Computed values

DFT-PBEsol run on MnRu2Sn intermetallic (Fm-3m, No. 225), (110) slab, t_film = 8.7 Å (remark: not the ground state) finished: magnetic moment per atom = 0.72 μB per atom
BEEF-vdW run on sodium magnesium indium selenide NaMg2InSe4 (I-42m, No. 121), (100) slab, t_film = 9.4 Å (remark: doubtful: it includes the strain energy of another functional's geometry) finished: surface energy per unit area = 0.62 J/m2
rMS-RPBEl run on Ba2CaReO6 (I4/m), V substituting for Re, 1 in 4 (remark: doubtful: it includes the strain energy of another functional's geometry) finished: energy of substitution = -3.27 eV
MACE-MPA-0 (machine-learned potential) run on Ag2Al (P4/nmm), Pt substituting for Ag (next to 12 Ag), 1 in 16 finished: energy of substitution = -0.08 eV
DFT-PBEsol run on aluminum indium oxide AlIn3O6 (Imm2, No. 44) finished: volume per atom = 12.6 Å³ per atom
r²SCAN+rVV10 run on 1T-HfSe2 (P-3m1), Te substituting for Hf, 1 in 9 finished: unit-cell edge length a = 3.781 angstrom, lattice parameter c = 6.195 angstrom, mean dopant-site bond length (CN = 6) = 2.758 angstrom, volumetric strain based on volume per atom = 1.338 %
DFT-r2SCAN run on C4CdHgN4S4 (I-4, No. 82), point defect P_S, with 8.33% phosphorus finished: unit-cell edge length a = 11.64 angstrom, lattice parameter c = 4.256 angstrom, mean nearest-neighbor distance dNN of the dopant site = 1.732 angstrom, volumetric strain based on volume per atom = 0.653 %
r²SCAN+D3(BJ)-ATM run on cesium rubidium zinc phosphide CsRbZn2P2 (P-3m1, No. 164), (11-20) slab, t_film = 8.1 Å finished: surface energy per unit area = 0.50 J/m2
DFT-PBEsol run on NbMoCo4 intermetallic (P-3m1, No. 164) finished: volume per atom = 11.9 Å³ per atom
PBEsol+DMFT run on MnCoPtNi6 intermetallic (Cm, No. 8) finished: calculated band gap = 0.00 eV
HISS run on cesium silver chloride Cs2AgCl7 (I4/mmm, No. 139), (010) slab, t_film = 15.1 Å finished: calculated smallest valence-to-conduction band gap at the same k-point = 2.201 eV
r²SCAN+SOC run on BaNiGa2 intermetallic (R-3m, No. 166) finished: calculated band gap = 0.00 eV
DFT-r2SCAN run on YbCuAl2 intermetallic (C2/m, No. 12), point defect Hf_Yb (20-fold site), sublattice concentration 1/9 (remark: doubtful: two programs disagree under PBEsol) finished: DOS near EF (about ±0.4 eV) = 2.227 states/eV per atom
r²SCAN+SOC run on Zr4NbZn5 intermetallic (P4/mmm, No. 123), (110) slab, t_film = 4.8 Å finished: DOS near EF (about ±0.2 eV) = 1.093 states/eV per atom
DFT-r2SCAN run on HgGeSe (P21/m), (100) surface, 15.7 Å film (remark: doubtful: this method may have relaxed the cell to another structure than the given one) finished: electron affinity χ = 4.24 eV
DFT-PBEsol run on ZrNiGe (P63mc), (11-20) surface, 4.1 Å film finished: surface energy per unit area = 2.10 J/m2